When IrCr2SbO8 in Cmmm, No. 65 (uniaxial strain ∥ [001]: -0.75%) is calculated with r²SCAN (remark: doubtful), the net spin moment is 0.3 μB per atom.